{"compound": "LaNiH3", "space_group": "Pm-3m, No. 221", "method": "DFT (r2SCAN)", "theoretical density [g/cc]": 6.68, "decomposition energy ΔEd (compound minus competing phases) [meV atom⁻¹]": 85, "cohesive energy Ec [eV atom⁻¹]": 3.59, "total DOS at the Fermi energy [per eV per atom]": 0.33}
{"compound": "KLiZrF6", "space_group": "F-43m", "method": "DFT (r2SCAN)", "theoretical density [g/cc]": 3.12, "decomposition energy ΔEd (compound minus competing phases) [meV atom⁻¹]": 48, "cohesive energy Ec [eV atom⁻¹]": 5.14}
{"compound": "KLi2PS4", "space_group": "I-42m", "method": "DFT (r2SCAN)", "theoretical density [g/cc]": 2.05, "decomposition energy ΔEd (compound minus competing phases) [meV atom⁻¹]": -18, "cohesive energy Ec [eV atom⁻¹]": 3.53}
{"compound": "BaGaH5", "space_group": "R32, No. 155", "method": "DFT (r2SCAN)", "theoretical density [g/cc]": 3.99, "cohesive energy Ec [eV atom⁻¹]": 2.69}
{"compound": "TiCrB4", "space_group": "Immm, No. 71", "method": "DFT (r2SCAN)", "theoretical density [g/cc]": 4.85, "decomposition energy ΔEd (compound minus competing phases) [meV atom⁻¹]": 23, "cohesive energy Ec [eV atom⁻¹]": 6.20, "total DOS at the Fermi energy [per eV per atom]": 0.19}
{"compound": "LiCa2GeN3", "space_group": "C2/c, No. 15", "method": "DFT (r2SCAN)", "theoretical density [g/cc]": 3.60, "cohesive energy Ec [eV atom⁻¹]": 4.26}
{"compound": "In5P3S2Br2", "space_group": "Imm2, No. 44", "method": "r²SCAN+rVV10", "theoretical density [g/cc]": 4.45, "decomposition energy ΔEd (compound minus competing phases) [meV atom⁻¹]": 38, "cohesive energy Ec [eV atom⁻¹]": 3.33}
{"compound": "bismuth arsenate (BiAsO4)", "space_group": "Pmn2_1, No. 31", "method": "DFT (r2SCAN)", "theoretical density [g/cc]": 6.60, "decomposition energy ΔEd (compound minus competing phases) [meV atom⁻¹]": 37, "cohesive energy Ec [eV atom⁻¹]": 4.14, "measured": "BiAsO4 (monoclinic, P21/c): density 7.14 g/cm³ (298 K)"}
{"compound": "Zr5Sn3", "space_group": "P6_3/mcm, No. 193", "method": "DFT (r2SCAN)", "theoretical density [g/cc]": 7.40, "decomposition energy ΔEd (compound minus competing phases) [meV atom⁻¹]": -29, "cohesive energy Ec [eV atom⁻¹]": 5.41, "total DOS at the Fermi energy [per eV per atom]": 0.49}
{"compound": "ordered Cs0.5Li0.5NH2", "space_group": "P6_222, No. 180", "method": "r²SCAN+rVV10", "theoretical density [g/cc]": 3.09, "decomposition energy ΔEd (compound minus competing phases) [meV atom⁻¹]": -14, "cohesive energy Ec [eV atom⁻¹]": 3.21}
{"compound": "tantalum monosulfide (TaS)", "space_group": "P-6m2, No. 187", "method": "DFT (r2SCAN)", "theoretical density [g/cc]": 11.53, "decomposition energy ΔEd (compound minus competing phases) [meV atom⁻¹]": 246, "cohesive energy Ec [eV atom⁻¹]": 6.26, "total DOS at the Fermi energy [per eV per atom]": 0.58, "measured": "TaS (phase not stated): density 9.2 g/cm³"}
{"compound": "β-silver cadmium iodide", "space_group": "I-4, No. 82", "method": "r²SCAN+rVV10", "theoretical density [g/cc]": 5.45, "decomposition energy ΔEd (compound minus competing phases) [meV atom⁻¹]": 18, "cohesive energy Ec [eV atom⁻¹]": 2.37}
{"compound": "Hf3Zr3RhIn2", "space_group": "P-62m, No. 189", "method": "DFT (r2SCAN)", "theoretical density [g/cc]": 9.71, "decomposition energy ΔEd (compound minus competing phases) [meV atom⁻¹]": 13, "cohesive energy Ec [eV atom⁻¹]": 5.57, "total DOS at the Fermi energy [per eV per atom]": 1.14}
{"compound": "SrSnSe2", "space_group": "P2_1/m, No. 11", "method": "r²SCAN+rVV10", "theoretical density [g/cc]": 5.18, "decomposition energy ΔEd (compound minus competing phases) [meV atom⁻¹]": 41, "cohesive energy Ec [eV atom⁻¹]": 4.10}
{"compound": "KLi2As", "space_group": "Pmmn", "method": "r²SCAN+rVV10", "theoretical density [g/cc]": 2.32, "cohesive energy Ec [eV atom⁻¹]": 2.52}
{"compound": "ThSiO4", "space_group": "I41/amd", "method": "DFT (r2SCAN)", "theoretical density [g/cc]": 6.65, "decomposition energy ΔEd (compound minus competing phases) [meV atom⁻¹]": -20, "cohesive energy Ec [eV atom⁻¹]": 7.26, "measured": "density 6.668 g/cm³ (thorite (zircon type), 298 K, X-ray diffraction)"}
{"compound": "K3TmV2O8", "space_group": "P-3m1, No. 164", "method": "DFT (r2SCAN)", "theoretical density [g/cc]": 3.84, "decomposition energy ΔEd (compound minus competing phases) [meV atom⁻¹]": -35}
{"compound": "ordered LiSn0.5Si0.5S2", "space_group": "I-42m, No. 121", "method": "r²SCAN+rVV10", "theoretical density [g/cc]": 3.06, "decomposition energy ΔEd (compound minus competing phases) [meV atom⁻¹]": 25, "cohesive energy Ec [eV atom⁻¹]": 3.99}
{"compound": "Ba2NbSbO6", "space_group": "R3", "method": "DFT (r2SCAN)", "theoretical density [g/cc]": 5.92, "decomposition energy ΔEd (compound minus competing phases) [meV atom⁻¹]": 105, "cohesive energy Ec [eV atom⁻¹]": 5.69}
{"compound": "KI5O13", "space_group": "C2, No. 5", "method": "r²SCAN+rVV10", "theoretical density [g/cc]": 4.94, "decomposition energy ΔEd (compound minus competing phases) [meV atom⁻¹]": 37}
{"compound": "Zr4Tc3Pt", "space_group": "Im-3m, No. 229", "method": "DFT (r2SCAN)", "theoretical density [g/cc]": 9.97, "decomposition energy ΔEd (compound minus competing phases) [meV atom⁻¹]": 16, "cohesive energy Ec [eV atom⁻¹]": 6.54, "total DOS at the Fermi energy [per eV per atom]": 0.45}
{"compound": "LiInCl4", "space_group": "P2/c, No. 13", "method": "r²SCAN+rVV10", "theoretical density [g/cc]": 3.28, "decomposition energy ΔEd (compound minus competing phases) [meV atom⁻¹]": 20, "cohesive energy Ec [eV atom⁻¹]": 3.25}
{"compound": "CsV3O6(SeO3)(TeO3)", "space_group": "P6_3, No. 173", "method": "DFT (r2SCAN)", "theoretical density [g/cc]": 4.42, "cohesive energy Ec [eV atom⁻¹]": 4.97}
{"compound": "Cu2BeSiSe4", "space_group": "I-4", "method": "DFT (r2SCAN)", "theoretical density [g/cc]": 5.07, "decomposition energy ΔEd (compound minus competing phases) [meV atom⁻¹]": 3, "cohesive energy Ec [eV atom⁻¹]": 3.81}